Within r2SCAN+rVV10, KNbO3 crystallized in a perovskite lattice (sp. gr. R3m, zero applied stress) (remark: not checked against measurements) is found to have a shortest pseudocubic lattice constant of 4.006 Å, a middle pseudocubic lattice constant of 4.007 Å, a longest pseudocubic lattice constant of 4.007 Å, a V/Z of 64.34 Å3 and a maximum atomic offset with respect to the ideal structure of 0.18 Å.